Simulation summary

Compound; Space group; Method; Remark; Calculated VBM–CBM gap [eV]; expt.
ZnNaPS₄; No. 82; HSE06; -; 4.28; -
GaSrSiH; No. 164; HSE06; -; 0.71; -
Sn₃SeS₂; No. 11; vdW-DF-cx; -; 0.09; -
BC₆N; No. 17; HSE06; -; 4.39; -
tetragonal double perovskite strontium zinc tungstate; -; HSE06; -; 4.60; -
KRb₂Ge₃Cl₉; No. 2; HSE06; -; 4.48; -
rock-salt silver monoiodide; -; r2SCAN+rVV10; -; 1.09; AgI (wurtzite, P63mc): band gap 2.8 eV (300 K)
PdRb₃F₅; No. 100; r2SCAN; -; 2.78; -
CdRb₆Br₈F₃₂; No. 89; HSE06; -; 4.84; -
LaRu2P2; I4/mmm; optB86b-vdW; -; 0.00; band gap 0 eV (a metal, no gap)
MgDy₂O₂Cl₄; No. 166; HSE06; 4f levels left out; 5.76; -
sodium acid fluoride; No. 166; GW (G0W0 from r2SCAN); -; 12.73; -